Q: What does r²SCAN+SOC give for Au incorporated on the Pd sublattice (AuPd) (5-fold site) in triclinic Sn7Pd4Sr3 in P-1, no. 2 (1/8 substitution) (remark: doubtful: it includes the strain energy of another functional's geometry)?
A: The ΔE_sub is 0.38 eV.

Task: estimate the r2SCAN result for Ag substituting for In in Ti5In2Bi in I4/mmm (1 in 8).
Answer: ΔE_sub 0.76 eV

Task: estimate the r²SCAN+rVV10 result for Cd incorporated on the Cu sublattice (CdCu) in monoclinic Cu2YO4 in C2/c, no. 15 (1/8 substitution).
Answer: ΔE_sub -0.32 eV

Task: estimate the rVV10 result for Nb incorporated on the Mo sublattice (NbMo) (next to 2 S, 3 Se and 1 Te) in monoclinic ordered MoS0.5Se1.25Te0.25 in Pm, no. 6 (1/16 substitution).
Answer: ΔE_sub -0.68 eV

Task: estimate the LDA result for W incorporated on the Ta sublattice (WTa) in double perovskite TaLuBa2O6 (1/4 substitution) (remark: doubtful: it includes the strain energy of another functional's geometry).
Answer: ΔE_sub 3.31 eV

Q: What does PET-MAD-S 1.6 (machine-learned potential) give for vanadium incorporated on the In sublattice in L12 InPt3 (1/8 substitution)?
A: The ΔE_sub is -0.55 eV.

Q: What does PET-OMat-S (machine-learned potential) give for Li incorporated on the Pd sublattice (LiPd) (site 3 of 3) in vysotskite (PdS) (1/16 substitution)?
A: The ΔE_sub is -0.73 eV.

Task: estimate the r²SCAN+rVV10 result for Se incorporated on the O sublattice (SeO) (next to 4 Ta) in trigonal Ta6Mg3O11 in P-3m1, no. 164 (1/22 substitution).
Answer: ΔE_sub 6.61 eV

Task: estimate the r²SCAN+D4 result for Cu incorporated on the Cd sublattice (CuCd) (site 4 of 4) in rhombohedral ordered Cd0.8Zn0.2S0.8Te0.2 in R3m, no. 160 (1/16 substitution).
Answer: ΔE_sub 1.38 eV

Task: estimate the r2SCAN result for Se substituting for O (3-fold site) in NaRuBi2O6 in R3 (1 in 18).
Answer: ΔE_sub 2.72 eV

Q: What does r²SCAN+SOC give for Sb incorporated on the Ge sublattice (SbGe) in tetragonal NiNbGe in I4/mmm, no. 139 (1/10 substitution) (remark: doubtful: it includes the strain energy of another functional's geometry)?
A: The ΔE_sub is 1.19 eV.

Task: estimate the SOGGA result for Si incorporated on the Se sublattice (SiSe) in rock-salt SnSe (1/16 substitution) (remark: doubtful).
Answer: ΔE_sub 1.74 eV